DFT results

[rev-vdW-DF2//r2SCAN+rVV10] F-terminated Ge(001)-(2×1), reaction H(g) + F* → HF(g) (abstraction by a radical) at a surface Ge atom, periodic surface cell, 2.56 nm² (remark: not checked against measurements): E_rxn (separated products vs. separated reactants) = -1.55 eV
[optB88-vdW//rev-vdW-DF2] reaction Sc(N(CH3)2)3* → Sc(CH3NCH2)(N(CH3)2)2* + H* on Sc/Si-terminated ScSi(010) (axes c < a < b) (remark: this method puts whole depositions too far uphill): energy change of the surface reaction, each species adsorbed on its own = -0.59 eV
[r2SCAN on r2SCAN+rVV10 geometries] hydroxylated (0001) surface of α-Al2O3 with OH coverages of 5.1 nm⁻² (terminal) and 5.1 nm⁻² (bridging), reacted aniline (turned into C6H8N (with H from the slab, with no bond to the surface)), coverage 0.73 × 10¹⁴ cm⁻² (remark: other products may be lower): vacuum level (VL) shift due to the adsorbate, referenced to the adsorbate-free surface = -1.36 eV
[r2SCAN (VASP)] Ag [Fm-3m], Mg on Ag's site at the coherent twin boundary on (111): defect relaxation volume away from the fault, in the bulk-like region = -4.8 Å3